Calculated properties

Cu2BeSiTe4 in I-4; derived from HSE06, and from the study of doping limits (r2SCAN, against HSE06's band edges); energy difference between the n-type and p-type doping limits: 0.71 eV
tetragonal CdCu2S4Si in I-42m, tetragonal; derived from HSE06, and from the study of doping limits (r2SCAN, against HSE06's band edges); energy difference between the n-type and p-type doping limits: 1.23 eV
monoclinic Ga2Li2S3Te in C2, monoclinic; derived from HSE06, and from the study of doping limits (r2SCAN+rVV10, against HSE06's band edges); energy difference between the n-type and p-type doping limits: 1.89 eV
tetragonal CdCu2O4 in I4_1/a, tetragonal; derived from HSE06, and from the study of doping limits (r2SCAN, against HSE06's band edges); energy difference between the n-type and p-type doping limits: 3.11 eV
chalcopyrite zinc silicon phosphide in I-42d, tetragonal; derived from HSE06+D3, and from the study of doping limits (r2SCAN, against HSE06's band edges); energy difference between the n-type and p-type doping limits: 2.03 eV
Li2CdSnTe4 in I-4; derived from HSE06+D3, and from the study of doping limits (r2SCAN, against HSE06's band edges); energy difference between the n-type and p-type doping limits: 0.82 eV
monoclinic PSbSnZn in Cc, monoclinic; derived from HSE06, and from the study of doping limits (r2SCAN+rVV10, against HSE06's band edges); energy difference between the n-type and p-type doping limits: 0.97 eV
CaAl2Si2-type As2BaMg2 in P-3m1, trigonal; derived from HSE06, and from the study of doping limits (r2SCAN+rVV10, against HSE06's band edges); energy difference between the n-type and p-type doping limits: 2.42 eV